Relaxed structures from a DFT study of Si3H8 adsorbed on Si-terminated TaSi2(10-12) precovered with 9.2 Cl per nm²

They can include metastable forms and reference structures, such as a clean host or a free molecule. Learned potentials proposed many of the starting structures, and made any amorphous part.

A slab (Cl14H8Si63Ta27), relaxed in rev-vdW-DF2 with the first 45 atoms held:
112
Lattice="14.3049 0 0 -4.6427 10.6756 0 0 0 27.5" pbc="T T F"
Si 10.787 1.638 6
Si 6.519 2.264 6.038
Si -0.298 5.197 6
Si 9.74 5.822 6.038
Si 2.923 8.755 6
Si -1.344 9.381 6.038
Si 13.721 0.529 6.488
Si 2.636 4.087 6.488
Si 5.857 7.646 6.488
Ta 8.317 0.564 6.88
Si 4.068 1.101 6.86
Ta 11.538 4.123 6.88
Si 7.289 4.66 6.86
Ta 0.454 7.681 6.88
Si 10.509 8.218 6.86
Ta 0.257 3.004 7.31
Ta 3.478 6.563 7.31
Ta 6.698 10.121 7.31
Ta 1.67 0.107 7.74
Ta 4.891 3.665 7.74
Ta 8.112 7.224 7.74
Si 9.069 3.049 7.759
Si -2.015 6.607 7.759
Si 1.205 10.166 7.759
Si 12.182 1.921 8.132
Si 1.098 5.48 8.132
Si 4.319 9.038 8.132
Si 6.761 2.045 8.581
Si 2.493 2.671 8.62
Si 9.981 5.604 8.581
Si 5.714 6.229 8.62
Si -1.103 9.162 8.581
Si 8.935 9.788 8.62
Si 9.695 0.936 9.069
Si -1.389 4.494 9.069
Si 1.831 8.053 9.069
Si 0.042 1.508 9.442
Si 3.263 5.067 9.442
Si 6.483 8.625 9.442
Ta 4.291 0.971 9.461
Ta 7.512 4.53 9.461
Ta 10.733 8.088 9.461
Ta 10.536 3.411 9.891
Ta -0.548 6.97 9.891
Ta 2.672 10.528 9.891
Ta 0.849 4.043 10.251
Si 8.239 7.001 10.321
Ta 4.09 7.636 10.251
Si -2.85 10.55 10.314
Ta 11.941 0.499 10.378
Si 5.058 3.497 10.36
Si 8.171 2.322 10.678
Si 11.435 5.848 10.67
Si 0.33 9.423 10.663
Si 9.25 9.563 11.117
Si 2.678 2.477 11.237
Si 12.808 3.032 11.156
Si 4.935 10.162 11.169
Si 1.678 6.614 11.268
Si 5.891 6.019 11.362
Si 8.94 4.811 11.633
Si 5.653 1.385 11.733
Si -2.168 8.469 11.663
Ta 0.265 1.337 12.034
Si 10.285 1.889 12.038
Ta 3.448 4.948 12.096
Si -0.636 5.47 12.135
Ta 6.751 8.508 12.132
Si 2.484 9.023 12.075
Ta 3.322 0.234 12.29
Ta 9.775 7.264 12.361
Ta 6.578 3.756 12.501
Ta 7.899 0.842 12.738
Ta 11.193 4.417 12.815
Si 4.266 7.4 12.809
Si 1.09 4.026 12.874
Ta 0.081 8.027 12.857
Si 12.279 0.298 12.988
Si 7.579 6.145 13.217
Si 4.147 2.774 13.286
Si -2.21 6.744 13.425
Si 0.909 10.354 13.476
Si 9.166 9.34 13.63
Si -0.965 2.996 13.75
Si 9.021 3.039 13.739
Si 4.681 9.568 13.765
Cl 1.634 0.479 14.005
H 9.672 7.246 14.255
H 11.91 3.705 14.371
H 8.355 5.307 14.623
Si 2.938 5.533 14.624
Si 9.897 5.612 14.653
Cl 11.294 0.7 14.827
Cl 1.653 7.433 14.8
Cl 6.779 7.406 14.759
Cl 6.323 4.008 14.891
Cl 6.689 0.611 15.042
Cl -1.479 7.877 15.103
Cl 3.82 2.25 15.3
Cl 9.244 9.51 15.724
Cl -0.655 2.454 15.755
Cl 1.529 4.509 15.817
Cl 4.529 9.282 15.848
Cl 9.162 2.814 15.865
Cl 4.21 6.021 16.198
Si 10.107 6.042 16.982
H 10.46 7.478 17.176
H -1.223 5.102 17.444
H 8.735 5.799 17.523
H 11.5 3.306 17.983
Si 11.761 4.769 18.053
H 11.756 5.213 19.48
